Simulation summary

| Formula | Case | Theory | Remark | Result |
|---|---|---|---|---|
| TiN(111), with a full layer of F in the places of the next N | - | r²SCAN+rVV10 | an idealized termination | work function 4.28 eV |
| gaseous Ir(CO)2 | name: dicarbonyliridium | PBE0-D3(BJ)//ωB97X-D3(BJ) | not checked against measurements; a ground state's spin is unsure; the ion may have a lower form | adiabatic ionisation potential (AIP) 8.45 eV |